* tetragonal SnSi4Ge5 [I-4], under uniaxial strain of -1% in the [100] direction: GLLB-SC electron band mass 0.27 m0
* W2S3Se [P3m1]: GFN1-xTB (tight binding) calculated bandgap 1.57 eV